DFT results

HfPt5 (F-43m), at a pressure of 10 GPa
functional: DFT (PBEsol)
D(E) averaged from about 0.2 eV below to about 0.2 eV above EF: 0.532 states/eV per atom

Ti3Co3SiGe2 (P-62c)
functional: r²SCAN+rVV10
net magnetization: 0.18 μB/atom

LaIr3 (R-3m), at a pressure of 12 GPa
functional: DFT (r2SCAN)
volume: 17.6 Å3/atom

delafossite PdCoO2 (R-3m)
functional: DFT (PBE)
remark: doubtful
D(E) averaged from about 0.2 eV below to about 0.2 eV above EF: 0.184 states/eV per atom
⟨vF⟩: 4.693 10⁵ m/s